LDA gives Ag4C2S3O3 [Pm] (remark: doubtful: it includes the strain energy of another functional's geometry) an energy relative to the composition-weighted average of Ag<sub>2</sub>CO<sub>3</sub> and Ag<sub>2</sub>CS<sub>3</sub> in their P21/m forms of 3.403 meV/atom.
r²SCAN gives Ag<sub>4</sub>C<sub>2</sub>S<sub>5</sub>O [No. 1] (remark: doubtful: the cell and its end members may not have kept one structure) an energy relative to the composition-weighted average of Ag<sub>2</sub>CO<sub>3</sub> and Ag<sub>2</sub>CS<sub>3</sub> in their P21/m forms of -6.017 meV/atom.
HSEsol gives Ag4C2SO5 [Pm] (remark: doubtful: the cell and its end members may not have kept one structure) an energy relative to the composition-weighted average of Ag<sub>2</sub>CO<sub>3</sub> and Ag<sub>2</sub>CS<sub>3</sub> in their P21/m forms of -1.213 meV/atom.